ordered Hf0.5Zr0.25Ti0.25O2 [Pm], neutral missing Hf atom (site 1 of 2), 24-atom cell
functional: PBEsol+U
remark: doubtful: the moment doesn't fit the electron count, so bands are partly filled on this k-mesh
total magnetic moment per cell: 3.05 μB
largest local magnetic moment (spin contribution): 0.633 μB